At the r²SCAN level, a Si vacancy with added 3 H near the interface of pseudomorphic Si0.75Ge0.25 on Si(001) (3.4 Å into the Si0.75Ge0.25 from interface 1) (remark: one site in one model; a nearby site is lower; a lower state of another sort isn't counted; not checked against measurements) shows a binding energy (positive if bound) relative to 3 separate atoms of interstitial H 8.3 Å into the Si0.75Ge0.25 (Fermi level at the VBM of Si0.75Ge0.25) of 5.74 eV.